## Cs2RbNp3O12 (space group R-3m)
r²SCAN results
magnitude of CQ(Rb): 3.34 MHz
frequency of the uppermost Rb NQR line: 1.67 MHz
Vzz at the Np nucleus: 113 ×10²¹ V/m²
neptunium electric field gradient (EFG) asymmetry parameter: 0.13

## InSbSe₃ (space group Cmc2₁, No. 36)
r2SCAN+rVV10 results
mh* along a: 0.32 m_e
hole mass parallel to the c-axis: 0.39 m_e
b-axis hole effective mass: 1.4 m_e

## AgPt₈Fe₂ (space group C2/m, No. 12)
r²SCAN results
Fe magnetic moment: 3.48 μB

## Ir₂SmGe₂ (space group P4/nmm, No. 129)
r²SCAN results
average volume per atom: 18 A^3/atom

## Al₃Au₂Ba (space group C2/m, No. 12)
r²SCAN results
unscreened intraband plasma energy: 4.22 eV
minimum Drude plasma frequency over polarization directions: 2.26 eV
energy of the lowest plasmon mode: 11.31 eV
localized surface plasmon resonance quality factor −ε1/ε2 at 633 nm: 0.44
total solar absorptance of an opaque surface: 35 %
visible transmittance T_vis at a film thickness of 10 nm: 26 %

## PaCrF₆ (space group I4/mmm, No. 139)
r2SCAN+U results
energy above the convex hull: 65 meV atom⁻¹
ρ_calc: 4.16 g/cc
ΔHf (incl. SOC): -3.544 eV/atom

## RbFeNpN3 (space group P-1)
r²SCAN results
E_f: -0.7 eV/atom

## BiAg₂BaSb (space group P4/nmm, No. 129)
r2SCAN+rVV10 results
Bi 6p orbital occupancy per atom: 3.7
band center ε_6p − EF of occupied Bi states: -2.74 eV
Sb 5s orbital occupancy per atom: 1.7
band center ε_5s − EF of occupied Sb states: -9.40 eV
Sb 5p orbital occupancy per atom: 4.4
band center ε_5p − EF of occupied Sb states: -2.42 eV

## Nb₂Ba₂O₇ (space group Cmc2₁, No. 36)
GW (G₀W₀@r2SCAN) results
theoretical VBM–CBM gap: 4.6 eV

## MoInSr₂O₆ (space group P2₁/c, No. 14)
r2SCAN+U results
magnetization M: 0.1 μB/atom

## Rh₂CeB₂C (space group I4/mmm, No. 139)
r²SCAN results
interband imaginary permittivity ε″ at 3 eV: 14
interband imaginary permittivity ε″ at 5 eV: 6.7

## La2CuAu2 (space group C2/m)
r²SCAN results
interband imaginary permittivity ε″ at 3 eV: 7.7
interband imaginary permittivity ε″ at 5 eV: 6.4

## InCuNiSr (space group R3m, No. 160)
r²SCAN results
Ni 3d orbital occupancy per atom: 9.0
band center ε_3d − EF of occupied Ni states: -1.42 eV
Cu 3d orbital occupancy per atom: 9.8
band center ε_3d − EF of occupied Cu states: -3.13 eV
In 5s orbital occupancy per atom: 1.4
band center ε_5s − EF of occupied In states: -6.13 eV

## BaGeB₂S₆ (space group P1, No. 1)
HSE06 results
theoretical VBM–CBM gap: 3.6 eV

## PbCuPdF6 (space group C2)
r2SCAN+U results
energy above the convex hull: 80 meV atom⁻¹
ρ_calc: 5.73 g/cc
ΔHf (incl. SOC): -1.846 eV/atom

## Np₂Tl₂O₇ (space group C2/m, No. 12)
r²SCAN results
Np-projected spin moment magnitude from a calculation with spin-orbit coupling: 0.80 μB